{"compound": "trigonal TaWSe3Te", "space_group": "P3m1", "system": "Nb_Ta (next to 3 Se and 3 Te), 1 in 8", "method": "rev-vdW-DF2", "remark": "doubtful: the cells may differ in a second way, such as a distortion that only some of them made, so their differences needn't come from the stated change", "average DOS within approximately ±0.4 eV of the Fermi level [states/eV per atom]": 0.407}
{"compound": "tetragonal V5Se4", "space_group": "I4/m", "system": "Au_V (12-fold site), 1 in 15", "method": "PBEsol", "average DOS within approximately ±0.4 eV of the Fermi level [states/eV per atom]": 0.786}
{"compound": "monoclinic Hf3ZrV4C6N2", "space_group": "Pm", "method": "HISS+SOC", "average DOS within approximately ±0.4 eV of the Fermi level [states/eV per atom]": 0.251}
{"compound": "W2N3", "space_group": "P63/mmc", "system": "S substituting for N (3-fold site), 1 in 24", "method": "HSE06", "average DOS within approximately ±0.4 eV of the Fermi level [states/eV per atom]": 0.236}
{"compound": "rhombohedral Zr4NbNi5Sn5", "space_group": "R3m", "system": "Al_Sn (site 5 of 5), 1 in 15", "method": "BEEF-vdW", "average DOS within approximately ±0.4 eV of the Fermi level [states/eV per atom]": 0.275}
{"compound": "monoclinic LiCa2Y3S6", "space_group": "C2/m", "method": "PBEsol", "average DOS within approximately ±0.4 eV of the Fermi level [states/eV per atom]": 0.288, "isotropic shear modulus μ (Hill approximation) [GPa]": 46.49, "polycrystalline Young's modulus (Hill) [GPa]": 114.7, "maximum zone-centre vibrational frequency of the computational cell [cm^-1]": 297.7, "energy of mixing ΔE_mix (reference states: CaYS2 and LiYS2, both in space group R-3m) [meV atom⁻¹]": -6.002, "Poisson's ratio from the Hill-averaged bulk and shear moduli": 0.233}
{"compound": "SrPtAl6", "space_group": "P4/mmm", "system": "neutral Pt-on-Al antisite (5-fold site), 32-atom cell", "method": "HSE06", "average DOS within approximately ±0.4 eV of the Fermi level [states/eV per atom]": 0.272}
{"compound": "trigonal Ge2BiInTe5", "space_group": "P3m1", "system": "v_Te[0] (site 4 of 5), 36-atom cell", "method": "r²SCAN+rVV10", "average DOS within approximately ±0.4 eV of the Fermi level [states/eV per atom]": 0.272}
{"compound": "C49 TiSi2", "method": "r2SCAN", "average DOS within approximately ±0.4 eV of the Fermi level [states/eV per atom]": 0.264}
{"compound": "monoclinic Zr2PtNiGe4", "space_group": "Pm", "method": "PBEsol", "average DOS within approximately ±0.4 eV of the Fermi level [states/eV per atom]": 0.464}
{"compound": "orthorhombic Sc3CoCu2", "space_group": "Cmmm", "method": "PBEsol", "average DOS within approximately ±0.4 eV of the Fermi level [states/eV per atom]": 0.704, "DOS spin polarization near E_F [%]": 0.14, "largest single-site spin moment (m_max) [μB]": 0.263}
{"compound": "hexagonal Ba2Cu6P3", "space_group": "P-62m", "method": "PBEsol", "average DOS within approximately ±0.4 eV of the Fermi level [states/eV per atom]": 0.267}